Calculated properties

## the reaction SiF2* → SiF* + F* on Si-terminated NbSi2(10-12)
r2SCAN+rVV10//rev-vdW-DF2 results
remark: not checked against measurements
energy change of the surface reaction, each species adsorbed on its own: -0.33 eV

## dissociation of adsorbed cyclo[CH(SiH<sub>3</sub>)CHCHCHCH] into adsorbed Cp and SiH<sub>3</sub> on the Si-terminated (112) surface of tetragonal MoSi<sub>2</sub>
r2SCAN+rVV10//rev-vdW-DF2 results
remark: not checked against measurements; the surface itself rearranges
energy change of the surface reaction, each species adsorbed on its own: -0.18 eV

## AlN(0001) with three NH<sub>2</sub> and one NH<sub>3</sub> per four surface Al atoms, reaction N-H* + Hf(OiPr)4 → N-Hf(OiPr)3* + iPrOH (Hf(OiPr)4 = tetraisopropoxohafnium), 1.00 nm² cell
ωB97M-V//r2SCAN+rVV10 results
remark: not checked against measurements; the polar slab has an unscreened field
E(adsorbed products) − E(separated reactants): -1.88 eV
reaction energy between isolated reactants and isolated products: -1.44 eV
energy cost of desorbing the volatile by-product: 0.44 eV

## amorphous Al<sub>2</sub>O<sub>3</sub> with 7.2 OH/nm², reaction [C4H7O2]* + Mo(CO)6 → [C4H7O2]Mo(CO)5* + CO at a full inhibitor layer of butanoic acid (bound by nPrCOOH + OH* → C4H7O2* + H2O; 4.5 per nm²), less one molecule per cell,, 1.11 nm² cell
HSE06-D3(BJ)//r2SCAN+rVV10 results
remark: not checked against measurements; one patch of a glass that a learned potential made; the reference layer relaxed to a lower form; the slab has a lower form
E(adsorbed products) − E(separated reactants): 0.48 eV
reaction energy between isolated reactants and isolated products: 0.50 eV